With r²SCAN + SOC, we obtain for Fe2(C2O4)(HPO4)2·4H2O (P21/c, monoclinic) an orbital moment μL of Fe for spins parallel to the c axis of 0.015 μ_B and a m_orb(Fe) for M ∥ b of 0.014 μ_B.
With r²SCAN + SOC, we obtain for Co5Pt (P4/mmm, tetragonal) an orbital moment μL of Pt for spins parallel to the c axis of 0.067 μ_B and a mL(Pt) with spins along the a direction of 0.096 μ_B.
Calculations on Y2Fe5Co12 (R-3m, rhombohedral) with r²SCAN + SOC yield an orbital moment μL of Y for spins parallel to the c axis of -0.024 μ_B and a mL(Y) with spins along the a direction of -0.021 μ_B.
Calculations on Pd5Pt (C2/m) with r²SCAN + SOC yield an orbital contribution to the Pt magnetic moment with spins oriented along [0.14 0 1] of 0.251 μ_B and a m_orb(Pt) for M ∥ b of 0.232 μ_B.
With r²SCAN + SOC, we obtain for ScMo2Fe9 (R-3m, rhombohedral) an orbital moment μL of Mo for spins parallel to the c axis of 0.005 μ_B and a mL(Mo) with spins along the a direction of 0.009 μ_B.
With r²SCAN + SOC, we obtain for Ca3LaCo8P8 (P4/mmm, tetragonal) an orbital moment μL of La for spins parallel to the c axis of -0.006 μ_B and a mL(La) with spins along the a direction of 0.003 μ_B.
With r²SCAN + SOC, we obtain for CrPd6Cu (P4/mmm, tetragonal) an orbital moment μL of Cr for spins parallel to the c axis of 0.015 μ_B and a mL(Cr) with spins along the a direction of 0.028 μ_B.
With r²SCAN + SOC, we obtain for MnGeOTe (P21/m) a m_orb(Mn) for M ∥ b of 0.031 μ_B and an orbital contribution to the Mn magnetic moment with spins oriented along [−0.61 0 1] of 0.029 μ_B.
With r²SCAN + SOC, we obtain for Fe2NiAl (P4/mmm, tetragonal) an orbital moment μL of Fe for spins parallel to the c axis of 0.049 μ_B and a mL(Fe) with spins along the a direction of 0.049 μ_B.
Calculations on Fe2Ni6Pt (C2/m, monoclinic) with r²SCAN + SOC yield a m_orb(Fe) for M ∥ b of 0.059 μ_B, a m_orb(Pt) for M ∥ b of 0.109 μ_B, an orbital contribution to the Fe magnetic moment with spins oriented along [0.46 0 1] of 0.057 μ_B and an orbital contribution to the Pt magnetic moment with spins oriented along [0.46 0 1] of 0.117 μ_B.
With r²SCAN + SOC, we obtain for Sc2CoZn (P4/mmm, tetragonal) an orbital moment μL of Sc for spins parallel to the c axis of -0.006 μ_B.
With r²SCAN + SOC, we obtain for Cs2TlMoCl6 (Fm-3m) an orbital moment μL of Cl with magnetisation parallel to [1 1 −1] of 0.002 μ_B and an orbital moment μL of Cl with magnetisation parallel to [1 −1 0] of 0.002 μ_B.
Calculations on Ba2LuFeO6 (Fm-3m, cubic) with r²SCAN + SOC yield an orbital moment μL of Fe with magnetisation parallel to [1 1 −1] of -0.003 μ_B and an orbital moment μL of Fe with magnetisation parallel to [1 −1 0] of -0.003 μ_B.
Calculations on TiVSn4 (I4/mcm) with r²SCAN + SOC yield an orbital moment μL of Ti for spins parallel to the c axis of -0.039 μ_B.
With r²SCAN + SOC, we obtain for Ti2Co4Al3 (P-3m1) an orbital moment μL of Ti for spins parallel to the c axis of -0.012 μ_B.
Calculations on MnPt6In (P4/mmm, tetragonal) with r²SCAN + SOC yield an orbital moment μL of Mn for spins parallel to the c axis of 0.029 μ_B, an orbital moment μL of In for spins parallel to the c axis of 0.001 μ_B, a mL(Mn) with spins along the a direction of 0.030 μ_B and a mL(In) with spins along the a direction of 0.002 μ_B.